formula  space group  method  result
orthorhombic Pr₂Co₃Ge₅  Ibam, No. 72  DFT-r2SCAN  density ρ 7.97 g/cm³; E_hull (compound itself excluded from the hull) 11 meV per atom; Fermi-level density of states 0.52 per eV per atom
orthorhombic Sc₇TiV₇O₂₈(CO₄)  Fmm2, No. 42  DFT-r2SCAN  atomic volume 11.3 Å3/atom
rhombohedral LaGaSiO  R3m, No. 160  r2SCAN+rVV10  calculated energy gap 0.36 eV
orthorhombic Nb₂Mo₄GaSb  Pmmm, No. 47  DFT-r2SCAN  density ρ 9.63 g/cm³; E_hull (compound itself excluded from the hull) 58 meV per atom; E_coh per atom 5.25 eV atom⁻¹; Fermi-level density of states 0.44 per eV per atom